1. GeTe2 in #139: r2SCAN+rVV10 V/N 29.6 Å³ per atom
2. Ti4ZnAlN2 in #187: DFT (PBEsol) electrical resistivity at 300 K 41.0 μΩ cm
3. In7NP6 in #119: r2SCAN+rVV10 V/N 23.8 Å³ per atom
4. Ba2Al3Si in #187: AM05 density of states N(E) averaged over approximately E_F ± 0.2 eV 0.697 states/eV per atom